| Formula | Space group | Case | Functional | Remark | Isotropic component of the ⁹¹Zr hyperfine tensor [MHz] |
|---|---|---|---|---|---|
| monoclinic ZrO2 | P21/c | F on O's site next to Ti on Zr's site, charge -1, spin 1, on the O site with 3 Zr at a mean 2.09 Å, about C1 symmetry, nucleus: Zr with 7 O at 2.09 to 2.27 Å, 3.28 Å from the atom with the most spin | DD-PBE0 on HSE06 geometries | hardly checked against measurements for such a metal; the isotropic part is numerically unsure by about 3 MHz; the isotropic part lacks core polarization | 1.86 |